Relaxed structures from a DFT study of a Ga vacancy near the interface of HfO2 on GaN(0001)

They can include metastable forms and reference structures, such as a clean host or a free molecule. Learned potentials proposed many of the starting structures, and made any amorphous part.

A periodic cell (Ga149H8Hf72N150O146, charge -2, net moment 1 μB), relaxed in HSE06:
525
Lattice="11.037 11.47 0 -11.92 11.47 0 0.3635 -0.1144 23.3649" pbc="T T T"
N -2.528 2.594 0.089
N 2.569 3.969 0.107
N -6.583 6.377 0.119
N 4.893 6.379 0.117
N 1.832 7.019 0.136
N -1.234 7.87 0.108
N -10.485 10.248 0.12
N 0.99 10.248 0.122
N -5.199 11.887 0.088
N 6.28 11.888 0.094
N -2.967 14.066 0.088
N -6.14 14.834 0.083
N 5.342 14.835 0.089
N 2.13 15.441 0.118
N 1.399 18.492 0.147
N -1.668 19.338 0.1
N 0.568 1.58 0.197
N -0.501 4.717 0.156
N -4.483 8.631 0.217
N 6.997 8.631 0.207
N -7.311 9.342 0.221
N 4.164 9.341 0.217
N 0.128 13.052 0.199
N -0.94 16.188 0.162
N -3.471 5.632 0.281
N -2.149 10.921 0.337
N 9.33 10.921 0.336
N -3.909 17.102 0.271
N -8.253 12.441 0.368
N 3.225 12.443 0.369
Ga 4.374 4.561 0.714
Ga 0.553 8.423 0.706
Ga -2.665 9.074 0.733
Ga 3.936 16.032 0.719
Ga 0.115 19.895 0.704
Ga -3.103 20.542 0.724
Ga -0.745 2.904 0.826
Ga 1.263 5.254 0.797
Ga -1.644 6.103 0.831
Ga -5.64 10.073 0.848
Ga 5.838 10.073 0.844
Ga -8.682 10.59 0.769
Ga 2.794 10.59 0.769
Ga -3.436 12.31 0.791
Ga 8.044 12.309 0.795
Ga -1.186 14.376 0.827
Ga -4.373 15.252 0.778
Ga 7.109 15.252 0.785
Ga 0.824 16.727 0.802
Ga -2.084 17.575 0.828
Ga -4.849 6.856 0.948
Ga 3.551 7.6 0.886
Ga -6.529 13.087 0.875
Ga 4.949 13.088 0.879
Ga -9.674 13.665 0.896
Ga 1.805 13.667 0.9
Ga -5.289 18.325 0.941
Ga 3.121 19.073 0.889
Ga -11.814 11.379 0.995
Ga -0.338 11.379 0.997
N 4.444 4.569 2.711
N 0.513 8.387 2.705
N -2.596 9.132 2.731
N -4.343 15.28 2.749
N 4.005 16.039 2.721
N 0.074 19.858 2.708
N -3.036 20.601 2.722
N -0.8 2.999 2.793
N -3.901 3.81 2.759
N 1.357 5.313 2.756
N -1.7 6.097 2.783
N 3.576 7.616 2.81
N -5.651 9.972 2.802
N 5.825 9.972 2.796
N -8.748 10.662 2.762
N 2.729 10.662 2.76
N -3.451 12.229 2.756
N 8.029 12.229 2.759
N -6.54 13.005 2.804
N 4.937 13.006 2.808
N -9.651 13.723 2.829
N 1.828 13.723 2.835
N -1.241 14.468 2.795
N 0.918 16.783 2.765
N -2.14 17.568 2.78
N -5.254 18.321 2.842
N 3.139 19.085 2.818
N -4.812 6.851 2.852
N -0.375 11.41 2.891
N -0.815 22.88 2.89
Ga -2.573 2.532 3.416
Ga 2.696 4.056 3.401
Ga -0.39 4.798 3.417
Ga -3.455 5.584 3.434
Ga 4.887 6.329 3.424
Ga 1.797 7.099 3.4
Ga -1.252 7.89 3.389
Ga -4.347 8.661 3.416
Ga 7.132 8.66 3.406
Ga -7.42 9.414 3.405
Ga 4.056 9.41 3.405
Ga -10.495 10.134 3.428
Ga 0.982 10.132 3.429
Ga -2.17 10.908 3.419
Ga 9.31 10.907 3.415
Ga -5.207 11.74 3.432
Ga 6.271 11.738 3.43
Ga -8.31 12.446 3.409
Ga 3.167 12.442 3.411
Ga -3.018 14.002 3.414
Ga -6.122 14.802 3.391
Ga 5.357 14.8 3.398
Ga 2.257 15.524 3.405
Ga -0.834 16.267 3.413
Ga -3.899 17.053 3.426
Ga 4.448 17.799 3.43
Ga 1.358 18.57 3.399
Ga -1.694 19.36 3.383
Ga 0.507 1.745 3.466
Ga 0.064 13.213 3.469
N -6.11 14.775 5.339
N 0.501 1.758 5.403
N 2.704 4.061 5.351
N -0.384 4.815 5.375
N -3.462 5.589 5.383
N 4.912 6.348 5.361
N 1.813 7.107 5.354
N -1.259 7.882 5.354
N -4.345 8.644 5.37
N 7.137 8.646 5.354
N -7.43 9.4 5.362
N 4.048 9.397 5.359
N 0.954 10.153 5.376
N -2.153 10.923 5.371
N 9.328 10.922 5.367
N -5.215 11.706 5.372
N 6.264 11.706 5.37
N -8.315 12.457 5.357
N 3.163 12.454 5.359
N 0.058 13.226 5.407
N -3.019 13.995 5.375
N 8.462 13.994 5.377
N 5.366 14.775 5.352
N 2.268 15.529 5.364
N -0.825 16.283 5.375
N -3.902 17.056 5.37
N 4.471 17.818 5.375
N 1.375 18.577 5.362
N -1.7 19.351 5.351
N 0.516 21.625 5.38
Ga 2.28 2.271 5.986
Ga -0.813 3.043 6.039
Ga 4.475 4.567 5.986
Ga 1.383 5.333 6.021
Ga -1.691 6.103 6.02
Ga -4.796 6.866 6.009
Ga 6.68 6.866 6
Ga 3.58 7.614 6.008
Ga 0.501 8.373 6.031
Ga -2.582 9.144 6.028
Ga 8.892 9.144 6.02
Ga -5.667 9.918 6.001
Ga 5.812 9.912 5.993
Ga -8.753 10.674 5.997
Ga 2.721 10.666 5.995
Ga -0.38 11.428 6.003
Ga 11.097 11.435 5.997
Ga -3.455 12.206 6.019
Ga 8.024 12.205 6.015
Ga -6.545 12.983 5.972
Ga 4.932 12.975 5.973
Ga 1.837 13.732 5.987
Ga -1.26 14.508 6.036
Ga -4.348 15.274 6
Ga 7.137 15.271 5.999
Ga 4.037 16.037 5.994
Ga 0.937 16.797 6.008
Ga -2.141 17.571 6.01
Ga 3.143 19.094 5.998
Ga 0.055 19.847 6.016
N 2.281 2.267 7.927
N 4.484 4.553 7.906
N 6.691 6.878 7.936
N -5.676 9.908 7.947
N 5.809 9.906 7.935
N -8.759 10.676 7.942
N 2.712 10.671 7.936
N 11.097 11.452 7.947
N -6.535 12.962 7.907
N 4.94 12.957 7.912
N 1.84 13.734 7.93
N -4.338 15.271 7.947
N 7.143 15.265 7.949
N 4.049 16.036 7.935
N -0.806 3.048 8.006
N 1.387 5.334 7.969
N -1.699 6.103 7.978
N -4.802 6.869 7.966
N 3.578 7.612 7.952
N 0.487 8.385 7.97
N -2.587 9.154 7.98
N 8.898 9.155 7.974
N -0.383 11.451 7.953
N -3.453 12.195 7.969
N 8.027 12.192 7.965
N -1.249 14.515 8.006
N 0.943 16.799 7.973
N -2.138 17.57 7.968
N 3.141 19.092 7.958
N 0.051 19.851 7.971
Ga -8.299 12.475 8.539
Ga 3.175 12.455 8.544
Ga 5.367 14.735 8.537
Ga -6.123 14.751 8.546
Ga 2.288 15.512 8.545
Ga 0.536 1.753 8.594
Ga 2.731 4.058 8.55
Ga -3.469 5.593 8.585
Ga 4.913 6.341 8.628
Ga 7.126 8.647 8.625
Ga -4.351 8.659 8.631
Ga -7.434 9.408 8.592
Ga 4.039 9.373 8.555
Ga 0.939 10.168 8.574
Ga -2.125 10.925 8.64
Ga 9.356 10.925 8.634
Ga -5.232 11.686 8.583
Ga 6.249 11.675 8.581
Ga 0.09 13.215 8.597
Ga -3.034 13.98 8.585
Ga 8.456 13.974 8.582
Ga -0.826 16.316 8.637
Ga -3.924 17.073 8.591
Ga 4.468 17.821 8.593
Ga 1.38 18.588 8.603
Ga -1.722 19.349 8.638
Ga 0.502 21.653 8.56
Ga -0.366 4.856 8.656
Ga 1.831 7.126 8.699
Ga -1.271 7.883 8.661
N 2.761 4.038 10.484
N -3.506 5.581 10.531
N 5.009 6.244 10.478
N -7.456 9.413 10.545
N 4.101 9.652 10.467
N 0.915 10.195 10.511
N -5.222 11.658 10.525
N 6.268 11.673 10.525
N -8.28 12.476 10.463
N 3.192 12.478 10.469
N -6.1 14.688 10.467
N 5.371 14.713 10.461
N 2.325 15.506 10.481
N -3.895 17.057 10.533
N 0.497 21.668 10.493
N 0.567 1.759 10.565
N 1.661 7.109 10.578
N -1.34 7.899 10.612
N -4.383 8.671 10.579
N 7.138 8.666 10.577
N -2.109 10.939 10.601
N 9.385 10.932 10.596
N 0.121 13.233 10.568
N 8.449 13.949 10.551
N -3.029 13.958 10.555
N -0.8 16.323 10.644
N 4.436 17.819 10.558
N 1.362 18.587 10.584
N -1.717 19.352 10.593
N -0.386 4.839 10.653
Ga -4.382 15.272 11.038
Ga 7.107 15.25 11.047
Ga 2.372 2.284 11.119
Ga -0.802 3.03 11.064
Ga 4.537 4.566 11.095
Ga 1.499 5.342 11.118
Ga -4.81 6.888 11.139
Ga 6.624 6.875 11.124
Ga 0.465 8.42 11.135
Ga -8.774 10.722 11.079
Ga 2.657 10.718 11.11
Ga 1.921 13.74 11.129
Ga -1.248 14.499 11.067
Ga 4.088 15.991 11.115
Ga 1.031 16.75 11.128
Ga 0.033 19.921 11.113
Ga 11.141 11.452 11.247
Ga -3.483 12.145 11.153
Ga 8.01 12.139 11.155
Ga 4.952 12.945 11.167
Ga -6.522 12.953 11.162
Ga 3.126 19.123 11.187
Ga -1.767 6.122 11.287
Ga 8.887 9.148 11.329
Ga -2.621 9.162 11.34
Ga -5.713 9.933 11.257
Ga 5.831 9.922 11.275
Ga -0.352 11.445 11.26
Ga -2.205 17.592 11.288
O -0.883 2.781 12.916
H -2.694 9.288 12.893
H 8.869 9.257 12.885
O -8.974 11.025 12.864
O 2.496 11.053 12.887
O -1.321 14.265 12.917
O 7.063 15.149 12.917
O -4.404 15.184 12.92
O -7.132 15.68 12.949
O 4.353 15.701 12.943
O 1.611 16.752 12.943
O 2.5 2.387 13.022
O 2.055 5.273 12.965
O -5.081 6.896 12.982
O 6.396 6.916 12.99
O 0.543 8.64 13.03
O -6.539 12.715 12.968
O 4.924 12.746 12.972
O 2.055 13.881 13.022
O 0.197 20.105 12.986
O 0.336 0.086 13.12
O -2.239 6.236 13.062
O -5.837 9.916 13.117
O 5.688 9.954 13.118
O -0.1 11.561 13.127
O -3.612 12.095 13.075
O 7.873 12.088 13.076
O -2.617 17.739 13.067
O 2.952 19.336 13.072
O 3.243 8.151 13.476
Hf 1.603 7.098 13.843
Hf 8.373 13.946 13.885
Hf -3.113 13.963 13.877
Hf 1.091 18.527 13.891
Hf 0.697 1.941 13.979
Hf 0.253 13.396 13.986
Hf -5.533 16.601 14.049
Hf -5.039 5.105 14.088
Hf -6.338 8.041 14.179
Hf 5.072 8.064 14.16
Hf -8.005 12.303 14.163
Hf 3.473 12.308 14.186
Hf 3.317 4.365 14.319
Hf -10.253 10.214 14.33
Hf 1.26 10.162 14.332
Hf 2.893 15.822 14.329
O 4.66 6.054 14.591
Hf -4.609 11.103 14.587
Hf 6.87 11.092 14.59
O 4.26 17.505 14.613
O -0.048 6 14.718
O -0.476 17.48 14.701
O -2.49 4.105 15.03
Hf -2.034 6.197 14.991
O -4.68 9.031 14.985
O 6.762 9.047 15.019
O -2.887 15.572 15.041
Hf -2.496 17.669 14.999
O -10.051 12.278 15.144
O 1.479 3.41 15.216
O -8.4 10.47 15.169
O 3.085 10.5 15.218
O 1.447 12.31 15.167
O 1.034 14.902 15.196
O -1.02 1.837 15.355
O 2.391 5.925 15.448
O -1.46 13.309 15.36
O 1.976 17.396 15.423
O 1.391 8.27 15.537
O -6.35 11.856 15.546
O -4.19 13.198 15.475
O 7.31 13.202 15.5
O -7.942 13.996 15.457
O 3.538 14.02 15.455
O -4.486 17.759 15.549
O 1.006 19.769 15.472
O -4.051 6.3 15.554
O 5.145 11.871 15.557
O -0.147 10.196 15.781
O -5.905 15.581 15.765
O 5.589 15.57 15.782
O -0.601 21.642 15.793
O 8.534 10.749 15.863
O -2.954 10.76 15.865
O -7.196 8.39 16.107
O -1.807 7.962 16.22
O 4.299 8.416 16.184
O -2.238 19.429 16.224
Hf 0.685 4.977 16.327
Hf 0.254 16.436 16.328
Hf -3.645 8.895 16.656
Hf 7.826 8.895 16.66
Hf -1.205 11.662 16.669
Hf 10.271 11.662 16.67
Hf -5.913 13.713 16.671
Hf 5.587 13.709 16.698
Hf -2.108 3.148 16.875
O -1.551 5.261 16.869
Hf -7.292 10.399 16.859
Hf 4.213 10.414 16.879
Hf -2.541 14.624 16.883
O -1.947 16.758 16.862
Hf 2.977 7.168 16.984
Hf -9.399 13.704 17.031
Hf 2.087 13.691 17.033
Hf 2.542 18.605 17.002
Hf -0.014 8.596 17.137
O -5.259 10.164 17.163
O 6.242 10.183 17.196
Hf -0.45 20.065 17.157
O 4.653 5.876 17.302
O 4.22 17.35 17.321
O 2.417 4.348 17.377
Hf -4.781 5.475 17.412
O 1.991 15.826 17.357
Hf -5.241 16.94 17.389
O 0.842 1.22 17.54
O 0.295 18.085 17.5
O -0.117 3.617 17.604
O 0.638 6.585 17.573
O 0.399 12.706 17.551
O -4.375 14.934 17.553
O 7.104 14.924 17.579
O -0.554 15.112 17.632
O -8.374 12 17.706
O 3.101 12.007 17.732
O -4.54 7.512 17.889
O 6.927 7.505 17.886
O 2.024 8.896 17.892
O 1.625 20.376 17.86
O -2.113 12.93 18.031
O 9.363 12.918 18.033
O -7.493 14.314 18.096
O 3.987 14.309 18.104
O -0.853 10.21 18.179
O -1.291 21.673 18.185
O -5.811 12.405 18.34
O 5.67 12.402 18.359
O -3.282 9.602 18.674
O 8.199 9.583 18.688
Hf 3.829 4.761 18.781
O -3.088 5.784 18.849
Hf 3.391 16.211 18.794
O -3.512 17.264 18.836
Hf -1.109 5.63 18.854
O -7.068 9.866 18.861
O 4.403 9.885 18.884
Hf -1.55 17.087 18.863
O 3.066 6.734 19.062
O 2.622 18.194 19.076
O -1.488 19.113 19.127
Hf 0.05 2.267 19.183
O -1.172 7.654 19.162
Hf -5.106 10.583 19.174
Hf 6.38 10.58 19.199
Hf -0.392 13.744 19.196
O -6.048 16.328 19.232
O 5.427 16.324 19.243
O 2.137 2.71 19.328
O 1.684 14.234 19.337
Hf -7.579 12.648 19.592
Hf 3.909 12.636 19.615
O -1.388 3.733 19.656
Hf -3.535 7.609 19.697
Hf -8.627 8.926 19.715
Hf 2.841 8.927 19.722
O -1.845 15.195 19.664
Hf -4.012 19.065 19.705
Hf -1.833 10.491 19.949
Hf 9.649 10.482 19.951
O -0.073 0.566 20.302
O -0.516 12.043 20.308
O -5.037 8.923 20.43
O 6.428 8.911 20.438
O -9.166 10.691 20.372
O 2.325 10.694 20.399
O 7.924 11.649 20.448
O -3.56 11.658 20.436
O -6.206 11.554 20.738
O -6.366 13.992 20.685
O 5.122 13.993 20.698
O 1.366 5.102 20.753
O 1.324 7.879 20.841
O 5.284 11.556 20.761
O 0.914 16.599 20.792
O 3.909 4.715 20.944
O 0.91 19.368 20.858
O -2.458 8.782 21.032
O 3.465 16.185 20.952
O -2.883 20.211 20.997
O -1.4 5.898 21.096
O -7.472 7.93 21.133
O 3.989 7.92 21.137
Hf -5.761 15.893 21.132
Hf 5.729 15.899 21.143
O -1.854 17.37 21.084
O -4.576 6.473 21.18
O -0.321 9.877 21.248
O -5.033 17.936 21.179
O 0.209 2.84 21.297
Hf -0.666 7.845 21.309
O -8.957 12.94 21.333
O 2.514 12.954 21.327
O -0.24 14.319 21.304
O -3.987 14.892 21.284
O 7.501 14.899 21.286
Hf -1.082 19.302 21.295
O -0.772 21.342 21.259
Hf 2.153 3.335 21.419
Hf 2.621 6.438 21.422
Hf 1.702 14.819 21.43
Hf 2.201 17.916 21.435
Hf -4.829 12.824 21.503
Hf 6.662 12.832 21.516
Hf -10.485 11.419 21.617
Hf 0.992 11.423 21.625
Hf -1.465 3.929 21.68
Hf -1.92 15.398 21.687
Hf -5.683 8.026 22.052
Hf 5.772 8.018 22.066
H -3.647 17.224 22.646
H -3.205 5.751 22.655
H -1.68 10.797 22.694
H 9.802 10.805 22.693
H -7.943 12.43 22.716
H 3.536 12.434 22.717
